SG4 gives tetragonal Ga2Ag2La (I4/mmm) a calculated band gap of 0.00 eV.

SCAN+rVV10 predicts that MgZn2Cl6 (C2/m) has a calculated band gap of 5.02 eV.

DFT-HSE06 gives tetragonal NbTlNa2O4 (I-42m) (+2% (110) biaxial strain) a calculated band gap of 4.53 eV.

DFT-HSE06 gives hexagonal Co2Nb (P6_3/mmc) (uniaxial [0001] strain of -1%) a calculated band gap of 0.00 eV. As measured, unstrained Co2Nb (MgCu2 type, Fd-3m) has a band gap of 0 eV (a metal, no gap).

DFT-PBEsol predicts that rhombohedral IrLu3O (R-3c) has a calculated band gap of 0.00 eV.

DFT-r2SCAN gives orthorhombic Cd3Sn2Se4Te (Imm2) a calculated band gap of 0.47 eV.

SCAN+rVV10 predicts that monoclinic OsTeSe (P2/m) has a calculated band gap of 0.00 eV.

DFT-HSE06 predicts that LaNiNb2O7I (P4/mmm) has a calculated band gap of 0.00 eV.

DFT-HSE06 predicts that rhombohedral CuAg (R-3m) has a calculated band gap of 0.00 eV.

GLLB-SC predicts that rhombohedral CsBrF6 (R-3m) (ε = +3% along [0001], all other strain components zero) has a calculated band gap of 6.13 eV.

HSE06+D3(BJ) predicts that hexagonal MoNb2TaS8 (P-6m2) has a calculated band gap of 0.00 eV.

DFT-HSE06 gives orthorhombic Ga4NPAs2 (Pmm2) a calculated band gap of 0.78 eV.

AM05 gives Ir3AgCu2Al2 (Pmmm) a calculated band gap of 0.00 eV.

DFT-HSE06 gives tetragonal Ni4PtCoMn4 (P4/m) (remark: not the ground state) a calculated band gap of 0.00 eV.

DFT-PBEsol gives trigonal ZnBaO2 (P3_121) (ε = +2% along [0001], all other strain components zero) a calculated band gap of 2.32 eV.

SCAN0 gives monoclinic C24H28N2O4 (C2/c) (2 GPa) a calculated band gap of 2.99 eV.

DFT-HSE06 predicts that orthorhombic Pb2IrCa (Cmcm) (+1% (001) biaxial strain) has a calculated band gap of 0.00 eV.

DFT-HSE06 gives Cu2Cd2SSe3 (Cmmm) (on the lattice of Cu2Ge2SSe3) a calculated band gap of 0.00 eV.

mBEEF gives Sr2IrPt3In4 (P-4m2) (at 3 GPa) a calculated band gap of 0.00 eV.

HSE06+D3(BJ) predicts that C4H6N2O4 (P-1) (remark: doubtful: the k-points may have missed a band edge, or a crossing of bands) has a calculated band gap of 4.73 eV.

PBEsol+D3(BJ) predicts that C8O4Se2 (Pca21) (on the lattice of C8O4S2) has a calculated band gap of 1.18 eV.

DFT-HSE06 gives hexagonal InAg3AuNi (P-6m2) (at the lattice parameters of NiAuCu3In) a calculated band gap of 0.00 eV.

HSE06+D3 predicts that rhombohedral CS14 (R-3m) (1 GPa) has a calculated band gap of 3.53 eV.

AM05 predicts that monoclinic Ca5SrTe6 (C2/m) has a calculated band gap of 1.80 eV.

r2SCAN50 gives MoTlOCl4 (C2) a calculated band gap of 4.55 eV.

r2SCAN+D3(BJ) predicts that triclinic C20H10N2 (P-1) (1.5 GPa) has a calculated band gap of 0.86 eV.

DFT-HSE06 predicts that tetragonal CuIr3Hf2Si4 (P-4m2) has a calculated band gap of 0.00 eV.

HSE12s gives orthorhombic Pd3Ba2As3 (Immm) a calculated band gap of 0.00 eV.

DFT-HSE06 gives RhPdIn2 (P4/mmm) (P4/mmm order with 33% unlike pairs) a calculated band gap of 0.00 eV.

DFT-r2SCAN gives rhombohedral WSc6O12 (R-3) (under biaxial strain of +2.4% in the (0001) plane, other dimensions fixed) a calculated band gap of 3.50 eV.

DFT-HSE06 gives Cu4In4Se7S (Imm2) a calculated band gap of 0.78 eV.

optB86b-vdW gives triclinic C10H22MgN4O16P4 (P-1) a calculated band gap of 4.24 eV.